Calculated properties

formula, space group, system, method, remark, surface formation energy [J/m2], lab value
MgIr8Ga7 (211), Pm-3m, -, r²SCAN, -, 1.81, -
zinc titanium nitride (20-3), P2_1, -, r²SCAN+rVV10, -, 1.84, -
La8PdTa6MoO32, P1, (1-10) surface, r²SCAN, may be polar, 1.19, -
InAl3N4 (110), Pmn2_1, -, r²SCAN, -, 2.15, -
RePt2, Immm, (015) surface, r²SCAN, -, 2.40, -
Zn8Sc3Ti10Ta3O40, Pm, (10-1) surface, r²SCAN, -, 0.97, -
KAlO(TeO3), Cmc2_1, (010) facet, r²SCAN, -, 0.38, -
Sc2V2O7 (110), Fd-3m, -, r²SCAN, -, 1.03, -
Hf3WC4 (10-11), P6_3/mmc, -, r²SCAN, -, 2.93, -
BiCu16Zn8Si7Te31I (100), Cm, -, r²SCAN, may be polar, 0.38, -
Sr2MgHfO5, Ima2, (011) surface, r²SCAN, may be polar, 1.35, -
MnGe16MoSi6O48, P1, (1-10) surface, r²SCAN, may be polar, 1.13, -
Ag15Cd4O20 (0001), R3c, -, r²SCAN, -, 0.80, -
TiW7 (102), P4/mmm, -, r²SCAN, -, 3.67, -
Li3Al5Te8 (001), P1, -, r²SCAN+rVV10, may be polar, 0.42, -
B2 MnNi (111), Pm-3m, -, r²SCAN, -, 2.27, -
Sc2TiAl6 (101), I4_1/amd, -, r²SCAN, -, 1.56, -
GdHg7Zn8PSe8S7, Cm, (201) surface, r²SCAN+rVV10, -, 0.51, -
Pt3InSn5 (051), Imm2, -, r²SCAN, -, 0.69, -
Cu3Si2 (10-11), R-3m, -, r²SCAN, -, 1.00, -
SrCaHf2O6 (001), Pmn2_1, -, r²SCAN+rVV10, -, 1.62, -
NaTaPd6 (201), P4/mmm, -, r²SCAN, -, 1.47, -
Zr2Hg4In2N (0001), P-3m1, -, r²SCAN+rVV10, -, 0.58, -
Ho2V2O7, Fd-3m, (111) surface, r²SCAN, -, 0.97, -
Ba4Sr4Ca4H5F19, C2, (112) surface, r²SCAN, -, 0.61, -
In5Ga2AlAs8, I-4m2, (001) surface, r²SCAN, -, 0.83, -
FrScTe2 (111), C2/c, -, r²SCAN, -, 0.27, -
Rh2Si3Te3 (0001), R-3, -, r²SCAN+rVV10, -, 0.98, -
(NH4)3MgZn4In2F15, C2, (201) surface, r²SCAN, -, 0.41, -
Re2Ga3 (001), I4/mmm, -, r²SCAN+rVV10, -, 1.33, -
α-Si3N4, P31c, (10-12) surface, r²SCAN, -, 2.94, "Si3N4 (phase not stated): mean surface energy = 1.8 J/m² (powder, clean, not oxidised)"
La4Cu2Te3 (20-3), C2/m, -, r²SCAN, -, 0.60, -